{"formula": "B2Ir3Nd", "sg": "No. 191", "xc": "PBEsol", "remark": "4f moments left out", "magnetic moment [μB/atom]": 0.00}
{"formula": "ThCr2Si2-type Co2S2Tl", "xc": "r2SCAN", "computed band gap Eg [eV]": 0.00}
{"formula": "Ba2LiPt2", "sg": "No. 15", "case": "(11-1)-oriented surface", "xc": "r2SCAN", "γ_surf [J m-2]": 0.48}
{"formula": "KLi2Sb", "sg": "No. 194", "xc": "r2SCAN", "magnetic moment [μB/atom]": 0.00}
{"formula": "Ga2Ni4Sc", "sg": "No. 136", "xc": "PBE", "V/N [Å³ per atom]": 13.7}
{"formula": "NdTaO4", "sg": "C2/c", "xc": "HSE06", "remark": "4f levels left out", "computed band gap Eg [eV]": 5.82}
{"formula": "GaP, doped with 10^17.3 cm⁻³ Mg, grown at 600 °C with anion share 0", "xc": "VASP (PBEsol with hybrid band edges)", "decimal logarithm of the hole number density per cubic centimetre": 16.67, "decimal logarithm of the compensation charge density in cm⁻³": 16.87, "solute supersaturation Δμ [eV]": 0.245}
{"formula": "Cu on Pd(100), at 390 K and 0.3 ML/s", "xc": "VASP (PBE)", "adatom diffusion barrier on a flat terrace [eV]": 0.666, "downward interlayer diffusion barrier [eV]": 0.515, "log₁₀ of the surface density of islands in 1/cm²": 12.81, "share of the seed surface remaining bare after 1 ML of growth [%]": 0.964, "fraction of atoms incorporated into the seed layer by exchange [%]": 0.2}
{"formula": "LaPdBi", "sg": "F-43m", "xc": "r2SCAN", "density ρ [g/cc]": 9.09, "decomposition energy (negative if stable) [meV atom⁻¹]": -94, "atomization energy per atom [eV/atom]": 4.53}
{"formula": "Cu4Sn4Y3", "sg": "No. 71", "xc": "r2SCAN", "magnetic moment [μB/atom]": 0.00}
{"formula": "Ba2H6Ru", "sg": "No. 225", "case": "(111)-oriented surface", "xc": "r2SCAN+rVV10", "ionization potential (IP) [eV]": 2.87}
{"formula": "BAs, doped with 10^16.7 cm⁻³ Si, grown at 825 °C with anion share 0 and 10^0 bar of hydrogen, annealed at 600 °C", "xc": "Our DFT code (r2SCAN)", "remark": "in holes, at the solubility limit", "log10 of the doping limit in cm⁻³": 18.97}
{"formula": "SiO2: α-quartz with 1 C, 2 O and 1 H added, and 1 Si removed, in charge state +1, structure 526f69", "xc": "Our DFT code (PBEsol)", "energy relative to the starting structure [eV]": -0.44}
{"formula": "GaAs incorporating 50% GaP and 10^17.1 beryllium atoms per cm³, grown at 480 °C with anion share 0.6 under a hydrogen pressure of 10^−3.5 bar and subsequently heat-treated at 350 °C", "xc": "Our DFT code (r2SCAN)", "decimal logarithm of the hole number density per cubic centimetre": 17.08, "solute supersaturation Δμ [eV]": -0.766}
{"formula": "B4MgMo4", "sg": "No. 59", "xc": "r2SCAN+rVV10", "density ρ [g/cc]": 7.39, "decomposition energy (negative if stable) [meV atom⁻¹]": 33, "atomization energy per atom [eV/atom]": 6.11, "density of states at the Fermi level [per eV per atom]": 0.34}
{"formula": "AcCsTe2", "sg": "No. 166", "xc": "HSE06", "computed direct gap Eg^dir [eV]": 2.88}
{"formula": "Au2Th", "sg": "No. 191", "xc": "r2SCAN", "enthalpy of formation [eV/atom]": -0.78}
{"formula": "nickel disilicide (NiSi2)", "sg": "No. 58", "case": "(011)-oriented surface, non-spin-polarized", "xc": "r2SCAN", "γ_surf [J m-2]": 1.22}
{"formula": "Si: the Si(001) surface with 1 C, 1 O and 2 H added, structure f406f2", "xc": "Our DFT code (PBEsol)", "energy relative to the starting structure [eV]": -4.23}
{"formula": "AuN2Zr3", "sg": "No. 129", "xc": "r2SCAN", "enthalpy of formation [eV/atom]": -1.46}
{"formula": "three-coordinated O vacancy next to the Sr dopant in ZrO2 (Δμ(O) = −2 eV)", "xc": "VASP (HSE06 single points, Freysoldt)", "thermodynamic trap depth for the first electron [eV]": 1.26, "relaxation energy E_rel of the first electron [eV]": 0.932, "binding energy E_bind [eV]": 1.65}
{"formula": "BCsN2Rb2", "sg": "No. 139", "xc": "a learned potential, harmonic, on a structure that the potential relaxed and DFT didn't", "frequency of the softest zone-centre optic mode with a machine-learning interatomic potential (negative when imaginary) [1/cm]": 42, "highest Γ-point phonon frequency without LO-TO splitting (machine-learning potential) [1/cm]": 1628, "phonon ω_min over cell-doubling q (ML potential, < 0 if imaginary) [1/cm]": -19, "frequency of the most unstable phonon mode with a machine-learned interatomic potential (negative, or 0 if all modes are stable) [1/cm]": -19, "phonon ω_max (MLIP) [1/cm]": 1699}
{"formula": "IrKTe2", "sg": "No. 166", "xc": "r2SCAN+rVV10", "magnetic moment [μB/atom]": 0.00}
{"formula": "Sb in Ge(001) at −3.9% strain under H at Δμ = −0.22 eV", "xc": "Our DFT code (LDA)", "surface energy per unit area [J m-2]": 0.589, "potential at the clearing threshold [eV]": -0.653, "separation from the nearest phase boundary [eV]": 0.14, "E_segr [eV]": -1.31}